DFT results

The Ca_Hf–Y_Hf complex in m-HfO₂ was studied in HSE06 (remark: the host may rearrange around Ca_Hf–Y_Hf(0); the host may rearrange around Ca_Hf(0); the host may rearrange around Y_Hf(+1)), where its E_bind (Fermi level at the host's own trapped hole's level, positive means attraction) equals 0.65 eV.